Simulation summary

HSE run on Sr₄P₂HBr [R-3m] finished: calculated band-gap energy = 2.28 eV
GGA-PBEsol run on Sc₂HfAlN [P4/mmm], same cell size and shape as Sc₂TiAlN finished: calculated band-gap energy = 0.00 eV
GGA-PBEsol run on BaMgCu₂P₂ [P-3m1] finished: calculated band-gap energy = 0.00 eV
HSE run on Pt₂SiGe [Pmc2₁] finished: calculated band-gap energy = 0.00 eV
PBEsol+DMFT run on VN₂S₆ [R3], +2.25% isotropic strain within the (0001) plane finished: calculated band-gap energy = 0.00 eV
HSE run on Ba₄SbBiO [I4mm] finished: calculated band-gap energy = 1.14 eV
r²SCAN run on chalcopyrite copper gallium ditelluride [I-42d], +1.5% [001] uniaxial strain, lateral dimensions fixed finished: calculated band-gap energy = 0.66 eV; vs lab value: unstrained CuGaTe2 (chalcopyrite, I-42d): band gap 1.23 eV
GGA-PBEsol run on BaAsF [Cmcm] finished: calculated band-gap energy = 0.00 eV
HSE run on Na₂PbCdCl₆ [R3], +1.5% [1-100] uniaxial strain finished: calculated band-gap energy = 4.56 eV
r²SCAN run on Ga₃BN₄ [Cm] finished: calculated band-gap energy = 2.73 eV
HSE run on Ga₅N₄Sb [R3m] finished: calculated band-gap energy = 0.00 eV
LDA run on Y4Si3GeO14 [Pm] finished: calculated band-gap energy = 4.59 eV